## gas-phase dissociative ionization e⁻ + Hguan → CH3CHNHC(N(CH3)2)NCH(CH3)2 + CH3⁺ + 2 e⁻, parent molecule: N,N'-diisopropyl-N'',N''-dimethylguanidine
r2SCAN-D4//ωB97X-D3(BJ) results
thermochemical threshold energy at 0 K: 13.24 eV